First-principles data

TiTl₃OF₅ in #1; HSE06; computed maximum gap around the Fermi energy 4.691 eV; computed energy separation between the highest filled and lowest empty states 4.691 eV